Computed values

With HSE06, we obtain for monoclinic PrBO3 (praseodymium borate) (space group C2/c) (remark: 4f levels left out) a calculated bandgap of 6.4 eV. With r2SCAN, we obtain for orthorhombic TlPdF5 (space group P212121) a B0 of 22 GPa. With r2SCAN, we obtain for orthorhombic FeSb2 (iron diantimonide) (space group Pnnm) a max. atomic moment of 2.13 μ_B, a μ_0M_s of 0.00 T, an absolute value of the spin polarization at EF of 0.00 % and a min(E_non-FM) − EFM of -24 meV per magnetic atom. With r2SCAN, we obtain for the (11-23) facet of rhombohedral K2Mg2Zn15 (space group R-3m) a γ_surf of 0.6 J/m². With G0W0 from r2SCAN (with r2SCAN's spin-orbit coupling added), we obtain for tetragonal ZnB2Se4 (space group I-4) a calculated smallest direct gap from G0W0 with spin-orbit coupling of 3.53 eV and a calculated Eg,dir − Eg (G0W0+SOC) of 0.06 eV. Calculations on the (100) surface of AgCu2TaSe4 (space group P-42m) with r2SCAN yield a γ_surf of 0.4 J/m². Calculations on CsInTe2 (space group I4/mcm) (temperature: 300) with r2SCAN+rVV10 yield a κL along c at room temperature (r2SCAN-BTE) of 2.08 W/mK. Calculations on omeiite (OsAs2) (carriers: electrons) with PBEsol, with the gap widened to HSE06's yield an electronic part of the relative permittivity after widening the bandgap to that of HSE06 of 17.4 and a static permittivity εs (HSE06-corrected band gap) of 30.8.